First-principles data

According to collision-limit rate theory on ωB97M-V//ωB97X-D3(BJ), the exchange reaction ZrF₄(g) + Zn(C₂H₅)₂(g) → Zr(C₂H₅)F₃(g) + Zn(C₂H₅)F(g) (remark: not checked against measurements; no saddle was found, and the real rate may be far lower) has a decadic logarithm of an upper limit on the probability that a collision results in reaction at 100 °C in the high-pressure limit of -13.2, a decadic logarithm of an upper limit on the probability that a collision results in reaction at 200 °C in the high-pressure limit of -10.2, a decadic logarithm of an upper limit on the probability that a collision results in reaction at 300 °C in the high-pressure limit of -8.3 and a decadic logarithm of an upper limit on the probability that a collision results in reaction at 400 °C in the high-pressure limit of -6.9.